hydroxylated α-Al$_2$O$_3$(0001) with 15.3 bridging OH/nm², reaction O-H* + (O)2AlMe* → (O)3Al* + CH4 (later ligand exchange; following O-H* + AlMe3 → O-AlMe2* + CH4 and then O-H* + O-AlMe2* → (O)2AlMe* + CH4; the grafted Al is bonded to one Al, two O and one OH of the surface), 1.37 nm² cell by r²SCAN+rVV10 -> new Al-O bond length in the product 1.69 Å